[r2SCAN+rVV10] bare CoSi2(111), ending in a Si-Co-Si trilayer, W atom (in F5W; bonded to 5 F, and to Co of the surface) of reacted WF6 (split into F5W (on Co and Si) and F (on Si)), coverage 0.91 per nm² (remark: other products may be lower): distance from W to its nearest bonded F neighbour = 1.83 angstrom, d_max(W–F) = 2.32 angstrom, distance from adsorbate W to the bonded surface Co atom = 2.27 angstrom, vertical offset Δz from the highest non-H atom of the pre-adsorption surface = 2.0 angstrom
[r2SCAN+rVV10] amorphous Al2O3 with 7.2 OH groups/nm², W atom (bonded to 6 F, and to O of the surface) of intact adsorbed WF6, coverage = 0.90/nm2 (remark: one small patch, and a learned potential made the glass; the surface is metastable, as it has a lower form; a bond of the surface opens): distance from W to its nearest bonded F neighbour = 1.85 angstrom, d_max(W–F) = 1.91 angstrom, distance from adsorbate W to the bonded surface O atom = 2.13 angstrom, vertical offset Δz from the highest non-H atom of the pre-adsorption surface = 0.5 angstrom
[r2SCAN+rVV10] Ru(0001)-(2×2) with 0.25 ML of O in hcp sites, W atom (bonded to 6 F, and to O of the surface) of intact adsorbed WF6, coverage = 0.99/nm2 (remark: partly dissociated, with a bond stretched by over 18%; a bond of the surface opens): distance from W to its nearest bonded F neighbour = 1.85 angstrom, d_max(W–F) = 2.19 angstrom, distance from adsorbate W to the bonded surface O atom = 1.79 angstrom, vertical offset Δz from the highest non-H atom of the pre-adsorption surface = 2.2 angstrom